Simulation summary

[DFT-r2SCAN] amorphous InGaZnO4 of low density (5.24 g/cm³), O atom (bonded to 1 In and 2 Ga; 3.15 Å from the defect) at an O vacancy (charge +2; the missing O was bonded to 1 In, 1 Ga and 1 Zn; nearest metals In at 2.2 Å, Zn at 2.2 Å, Ga at 2.8 Å, Zn at 3.1 Å and In at 3.5 Å) (remark: such values missed their lab check; a learned potential made the glass; includes a lasting rearrangement of the glass): quadrupole coupling C_Q of ¹⁷O = 6.53 MHz, field-gradient asymmetry η = 0.74